DFT results

HSE06 ΔSCF on r²SCAN+rVV10 geometries gives a surface Hf atom (bonded to 5 O and F, and to F of the adsorbate; 3.1 Å below the adsorbate-free surface's top heavy atom) beside intact adsorbed BF3 on amorphous HfO2 surface at a coverage of 6.7 F atoms per nm² (coverage = 0.84/nm2) (remark: its lab check passed, but had no case like this; one small patch, and a learned potential made the glass; the surface is metastable, as it has a lower form; its calibration, in a metal, may not carry over; less sure for a transition metal in a compound) a BE(Hf 4f7/2) relative to E_vac of the surface prior to adsorption (single-line experimental calibration) of 22.83 eV.